InGa2AlO6 in Cm, temperature: 300
functional: Boltzmann equation in the hybrid HSE06
mean lattice thermal conductivity in HSE06 at 300 K: 11.72 W/(m K)
lattice thermal conductivity in its worst direction at 300 K by the Boltzmann equation in HSE06: 8.36 W/(m K)
ratio of the best direction's lattice thermal conductivity to the worst's at 300 K by the Boltzmann equation in HSE06: 1.90
mean width of the phonons, as a share of their frequency, in HSE06 at 300 K: 1.6 %
share of the lattice thermal conductivity that is tunnelling between modes at 300 K by the Boltzmann equation in HSE06: 2.00 %

Y2CTe in R-3m, rhombohedral, temperature: 300
functional: Boltzmann equation in the hybrid HSE06
remark: without scattering by electrons; metallic, and in good metals electrons carry most of the heat; the lattice part leaves out scattering by electrons, so may be too high
mean lattice thermal conductivity in HSE06 at 300 K: 5.95 W/(m K)
lattice thermal conductivity in its worst direction at 300 K by the Boltzmann equation in HSE06: 5.33 W/(m K)
ratio of the best direction's lattice thermal conductivity to the worst's at 300 K by the Boltzmann equation in HSE06: 1.35

LaInS3 in Pnma, orthorhombic, temperature: 300
functional: Boltzmann equation in the hybrid HSE06
mean lattice thermal conductivity in HSE06 at 300 K: 1.73 W/(m K)
lattice thermal conductivity in its worst direction at 300 K by the Boltzmann equation in HSE06: 1.53 W/(m K)
ratio of the best direction's lattice thermal conductivity to the worst's at 300 K by the Boltzmann equation in HSE06: 1.35
mean width of the phonons, as a share of their frequency, at 300 K by the Boltzmann equation in HSE06: 3.57 %
share of the lattice thermal conductivity that is tunnelling between modes at 300 K by the Boltzmann equation in HSE06: 15.85 %

RbLa2CuS4 in Cmcm, orthorhombic, temperature: 300
functional: Boltzmann equation in the hybrid HSE06
mean lattice thermal conductivity in HSE06 at 300 K: 1.68 W/(m K)
lattice thermal conductivity in its worst direction at 300 K by the Boltzmann equation in HSE06: 1.39 W/(m K)
ratio of the best direction's lattice thermal conductivity to the worst's at 300 K by the Boltzmann equation in HSE06: 1.55
mean width of the phonons, as a share of their frequency, at 300 K by the Boltzmann equation in HSE06: 3.75 %
share of the lattice thermal conductivity that is tunnelling between modes at 300 K by the Boltzmann equation in HSE06: 9.84 %

CuGeAsTe in Pmn21, temperature: 300
functional: Boltzmann equation in the hybrid HSE06
remark: without scattering by electrons; metallic, and in good metals electrons carry most of the heat; the lattice part leaves out scattering by electrons, so may be too high
mean lattice thermal conductivity in HSE06 at 300 K: 8.5 W/(m K)
lattice thermal conductivity in its worst direction at 300 K by the Boltzmann equation in HSE06: 7.52 W/(m K)
ratio of the best direction's lattice thermal conductivity to the worst's at 300 K by the Boltzmann equation in HSE06: 1.34

Al4SiC4 in Pnma, temperature: 300
functional: Boltzmann equation in the hybrid HSE06
mean lattice thermal conductivity in HSE06 at 300 K: 21.13 W/(m K)
mean width of the phonons, as a share of their frequency, at 300 K by the Boltzmann equation in HSE06: 1.58 %
share of the lattice thermal conductivity that is tunnelling between modes at 300 K by the Boltzmann equation in HSE06: 3.53 %

CuCdAlTe3 in C222_1, orthorhombic, temperature: 300
functional: Boltzmann equation in the hybrid HSE06
mean lattice thermal conductivity in HSE06 at 300 K: 4.28 W/(m K)
lattice thermal conductivity in its worst direction at 300 K by the Boltzmann equation in HSE06: 3.86 W/(m K)
ratio of the best direction's lattice thermal conductivity to the worst's at 300 K by the Boltzmann equation in HSE06: 1.21
mean width of the phonons, as a share of their frequency, at 300 K by the Boltzmann equation in HSE06: 1.37 %
share of the lattice thermal conductivity that is tunnelling between modes at 300 K by the Boltzmann equation in HSE06: 2.14 %

ZnTe in F-43m, temperature: 300
functional: Boltzmann equation in the hybrid HSE06
mean lattice thermal conductivity in HSE06 at 300 K: 17.38 W/(m K)
lattice thermal conductivity in its worst direction at 300 K by the Boltzmann equation in HSE06: 17.38 W/(m K)
ratio of the best direction's lattice thermal conductivity to the worst's at 300 K by the Boltzmann equation in HSE06: 1.00
mean width of the phonons, as a share of their frequency, at 300 K by the Boltzmann equation in HSE06: 0.99 %
share of the lattice thermal conductivity that is tunnelling between modes at 300 K by the Boltzmann equation in HSE06: 0.67 %
lab value: thermal conductivity 0.18 W/(cm K) (300 K, lattice part)